Relaxed structures from a DFT study of these cases:
- cleavage on the (001) plane of Bi2O2Se (I4/mmm); anti-ThCr2Si2-type structure
- the (001) surface of Bi2O2Se (I4/mmm); anti-ThCr2Si2-type structure

They can include metastable forms, forms that only their symmetry keeps from distorting, and reference structures, such as a clean host or a free molecule. Many lattices were held, and may come from another functional. Learned potentials proposed many of the starting structures, and made any amorphous part.

The crystal (Bi2O2Se), relaxed in r2SCAN with the lattice free:
{"group": "I4/mmm", "cell": {"a": 3.895, "c": 12.293}, "sites": [["Bi", "4e", 0, 0, 0.3525], ["O", "4d", 0, 0.5, 0.25], ["Se", "2a", 0, 0, 0]]}

A slab (6 Bi, 6 O and 3 Se atoms), relaxed in r2SCAN with the first 3 atoms held:
15
Lattice="3.8945 0 0 0 3.8945 0 0 0 30.9" pbc="T T F"
Bi 1.947 1.947 13.656
Se 0 0 15.47
Bi 1.947 1.947 17.283
O 1.947 0 6.358
Bi 0 0 7.344
Se 1.947 1.947 9.36
Bi 0 0 11.128
O 1.947 0 12.406
O 0 1.947 12.403
O 1.947 0 18.534
O 0 1.947 18.536
Bi 0 0 19.812
Se 1.947 1.947 21.58
Bi 0 0 23.595
O 1.947 0 24.582

A slab (6 Bi, 6 O and 3 Se atoms), relaxed in r2SCAN with the first 5 atoms held:
15
Lattice="3.8945 0 0 0 3.8945 0 0 0 29.1" pbc="T T F"
Bi 0 0 12.396
O 1.947 0 13.656
O 0 1.947 13.656
Bi 1.947 1.947 14.916
Se 0 0 16.729
Bi 1.947 1.947 6.195
O 1.947 0 7.26
O 0 1.947 7.26
Bi 0 0 8.772
Se 1.947 1.947 10.286
Bi 1.947 1.947 18.913
O 1.947 0 20.026
O 0 1.947 20.026
Bi 0 0 21.489
Se 1.947 1.947 22.906

A slab (6 Bi, 6 O and 3 Se atoms, net moment 0.7 μB), relaxed in r2SCAN with the first 5 atoms held:
15
Lattice="3.8945 0 0 0 3.8945 0 0 0 29.1" pbc="T T F"
Bi 0 0 12.396
O 1.947 0 13.656
O 0 1.947 13.656
Bi 1.947 1.947 14.916
Se 0 0 16.729
Bi 1.947 1.947 6.199
O 1.947 0 7.285
O 0 1.947 7.285
Bi 0 0 8.775
Se 1.947 1.947 10.301
Bi 1.947 1.947 18.889
O 1.947 0 20.01
O 0 1.947 20.01
Bi 0 0 21.463
Se 1.947 1.947 22.879

A slab (6 Bi, 6 O and 3 Se atoms), relaxed in r2SCAN with the first 3 atoms held:
15
Lattice="3.8945 0 0 0 3.8945 0 0 0 30.9" pbc="T T F"
Bi 1.949 1.948 13.657
Se 0.001 0.001 15.471
Bi 1.949 1.948 17.285
O 2.835 0.007 6.709
Bi 3.695 1.953 7.224
Se 2.079 1.95 9.449
Bi 3.81 0.002 11.12
O 1.965 0.001 12.393
O 0.005 1.949 12.395
O 1.932 0 18.549
O 3.892 1.947 18.547
Bi 0.087 0 19.822
Se 1.818 1.946 21.493
Bi 0.203 1.942 23.718
O 1.062 3.888 24.233

The crystal (Bi2O2Se), relaxed in PBEsol with the lattice free:
{"group": "I4/mmm", "cell": {"a": 3.875, "c": 12.157}, "sites": [["Bi", "4e", 0, 0, 0.3542], ["O", "4d", 0, 0.5, 0.25], ["Se", "2a", 0, 0, 0]]}

A slab (12 Bi, 12 O and 6 Se atoms), relaxed in r2SCAN with the first 6 atoms held:
30
Lattice="3.8945 0 0 0 7.789 0 0 0 30.9" pbc="T T F"
Bi 1.948 1.949 13.658
Bi 1.948 5.844 13.658
Se 0 0.002 15.471
Se 0 3.897 15.471
Bi 1.948 1.949 17.285
Bi 1.948 5.844 17.285
O 2.844 0.002 6.696
O 2.844 3.897 6.696
Bi 3.7 1.949 7.214
Bi 3.7 5.844 7.214
Se 2.081 1.949 9.437
Se 2.081 5.844 9.437
Bi 3.81 0.002 11.123
Bi 3.81 3.897 11.123
O 1.962 0.002 12.387
O 0.003 1.949 12.406
O 1.962 3.897 12.387
O 0.003 5.844 12.406
O 3.893 1.949 18.536
O 3.893 5.844 18.536
O 1.933 0.002 18.555
O 1.933 3.897 18.555
Bi 0.085 0.002 19.819
Bi 0.085 3.897 19.819
Se 1.814 1.949 21.505
Se 1.814 5.844 21.505
Bi 0.195 1.949 23.728
Bi 0.195 5.844 23.728
O 1.051 0.002 24.246
O 1.051 3.897 24.246

A slab (12 Bi, 12 O and 6 Se atoms), relaxed in r2SCAN with the first 6 atoms held:
30
Lattice="3.8945 -3.8945 0 3.8945 3.8945 0 0 0 30.9" pbc="T T F"
Bi 1.948 -1.945 13.658
Bi 5.842 -1.945 13.658
Se 3.895 -3.892 15.471
Se 3.895 0.002 15.471
Bi 1.948 -1.945 17.285
Bi 5.842 -1.945 17.285
O 2.781 0.002 6.719
O 6.676 0.002 6.719
Bi 3.647 -1.945 7.228
Bi 3.647 1.949 7.228
Se 2.052 -1.945 9.46
Se 2.052 1.949 9.46
Bi 3.807 0.002 11.121
Bi 7.701 0.002 11.121
O 3.897 -1.945 12.395
O 1.959 0.002 12.395
O 5.854 0.002 12.395
O 3.897 1.949 12.395
O 3.893 -1.945 18.547
O 1.936 0.002 18.548
O 5.831 0.002 18.548
O 3.893 1.949 18.547
Bi 0.089 0.002 19.821
Bi 3.983 0.002 19.821
Se 5.738 -1.945 21.483
Se 5.738 1.949 21.483
Bi 4.143 -1.945 23.714
Bi 4.143 1.949 23.714
O 1.114 0.002 24.224
O 5.008 0.002 24.224

A slab (12 Bi, 12 O and 6 Se atoms), relaxed in r2SCAN with the first 8 atoms held:
30
Lattice="3.8945 -3.8945 0 3.8945 3.8945 0 0 0 30.9" pbc="T T F"
Bi 1.946 -1.946 14.209
Bi 5.84 -1.946 14.209
O 3.893 -1.946 15.469
O 1.946 0.001 15.469
O 5.84 0.001 15.469
O 3.893 1.948 15.469
Bi 3.893 -3.894 16.728
Bi 3.893 0.001 16.728
Se 5.804 1.921 6.351
Bi 4.247 0.392 7.849
Bi 4.043 -3.698 8.078
O 5.96 0.049 9.17
O 3.916 2.103 9.175
O 4.018 -1.866 9.378
O 1.995 0.162 9.381
Bi 5.963 -1.789 10.532
Bi 2.206 -1.639 10.603
Se 3.858 -0.019 12.362
Se 3.917 -3.864 12.46
Se 1.922 1.919 18.477
Se 1.981 -1.926 18.575
Bi 3.633 -0.306 20.335
Bi 3.771 3.738 20.405
O 3.844 -2.108 21.556
O 1.821 -0.079 21.56
O 5.818 -0.154 21.762
O 3.774 1.9 21.767
Bi 1.796 1.752 22.859
Bi 5.486 1.557 23.089
Se 3.929 0.028 24.587

A slab (12 Bi, 12 O and 6 Se atoms), relaxed in r2SCAN with the first 8 atoms held:
30
Lattice="3.8945 0 0 0 7.789 0 0 0 30.9" pbc="T T F"
Bi 1.946 1.949 14.21
Bi 1.946 5.843 14.21
O 1.946 0.001 15.47
O 3.893 1.949 15.47
O 1.946 3.896 15.47
O 3.893 5.843 15.47
Bi 3.893 0.001 16.729
Bi 3.893 3.896 16.729
Se 1.961 6.157 6.383
Bi 0.011 7.604 7.791
Bi 0.014 4.055 8.067
O 1.961 4 9.171
O 0.012 5.925 9.235
O 1.962 0.105 9.312
O 0.013 2.206 9.287
Bi 1.963 2.086 10.453
Bi 1.965 6.124 10.605
Se 0.007 7.752 12.284
Se 0.001 3.907 12.491
Se 1.939 5.832 18.449
Se 1.931 1.988 18.652
Bi 3.865 3.625 20.329
Bi 3.864 7.662 20.482
O 3.866 1.853 21.623
O 1.919 7.541 21.647
O 1.92 3.822 21.697
O 3.866 5.746 21.761
Bi 1.918 5.693 22.866
Bi 1.919 2.142 23.143
Se 3.868 3.593 24.55
